First-principles data

Q: What does VASP (PBE-TS) give for microporous SiO2 (IZA code ATO) at 370 K under a pressure of 4 bar (20% Xe, balance Kr, regeneration at 0.02 bar)?
A: The working capacity is 0.664 mmol/g.